Calculated properties

* Cd4MgTe5 (space group I-4m2): DFT (PBEsol) formation energy -0.47 eV per atom
* antiperovskite Sc3InN (space group Pm-3m): AM05 formation energy -1.28 eV per atom
* WTaNb2C2 (space group P3m1): WC (remark: doubtful: it includes the strain energy of another functional's geometry) formation energy -0.49 eV per atom
* ZrTaWMo (space group Pm): HSE06 hybrid DFT (remark: doubtful: it includes the strain energy of another functional's geometry) formation energy 0.11 eV per atom